DFT results

Compound, System, Method, Remark, Isotropic hyperfine constant a_iso of ¹³⁹La [MHz], ¹³⁹La dipolar hyperfine term A_dip (A∥ = A_iso + 2A_dip) [MHz]
hexagonal La2O3, "F–vacancy defect pair (F_O–V_O), charge -2, spin 3/2, on the O site with 6 La at a mean 2.73 Å and the O site with 4 La at a mean 2.39 Å, about Cs symmetry, nucleus: La with 6 O at 2.41 to 2.86 Å, 3.69 Å from the atom with the most spin", PBEsol on HSE06 geometries, "hardly checked against measurements for such a metal; the ground state is unsure; the orbital term is left out, and may be large; the isotropic part lacks core polarization", 0.44, 0.67